| Compound | Symmetry | Case | Functional | Formation energy [eV] |
|---|---|---|---|---|
| HgCr2Se4 | Fd-3m | neutral Cr vacancy, 28-atom cell, from the pure elements | PET-OMat-S (machine-learned potential) | 2.66 |
| GaAg$_3$Y$_4$ | R$\bar{3}$m, #166 | neutral vacant Y site (next to 7 Ag and 1 Ga), 32-atom cell, μ$_i$ = μ$_i$(pure element) | r2SCAN+D3(BJ) | 2.32 |
| VRu2Zn | Fm-3m | neutral Zn vacancy, 32-atom cell, from the pure elements | PET-MAD-S 1.6 (machine-learned potential) | 2.61 |
| GaPd$_2$La$_5$ | Fmmm, #69 | neutral Ga self-interstitial, 32-atom cell, μ$_i$ = μ$_i$(pure element) | PET-MAD-S 1.6 (machine-learned potential) | -0.41 |